TaNbSe$_{4}$ [No. 187] by r2SCAN+rVV10 → heat of formation -0.97 eV/atom